Simulation summary

## InPd₂ (space group Pnma, orthorhombic)
GGA-PBEsol results
calculated energy gap: 0.00 eV

## FeTaV (space group P4/nbm, tetragonal)
r²SCAN results
calculated energy gap: 0.00 eV

## Ni₃Si₄(001) surface (space group C2/m, monoclinic), film 9.0 angstroms in thickness
HISS results
calculated energy gap: 0.00 eV

## AgAsNa₂S₄ (space group Pmn2₁, orthorhombic)
M08-HX results
calculated energy gap: 5.03 eV

## Fe₅Sb₄ (space group Imm2, orthorhombic)
HSE results
calculated energy gap: 0.00 eV

## CSbTi₂(11-20) surface (space group R-3m, rhombohedral), film 6.4 angstroms in thickness
HSE results
calculated energy gap: 0.00 eV

## GeHgK₂Se₄(100) surface (space group I-42m, tetragonal), film 11.9 angstroms in thickness
GGA-PBEsol results
calculated energy gap: 1.58 eV

## Nb7Rh6 (space group R-3m)
HSE results
calculated energy gap: 0.00 eV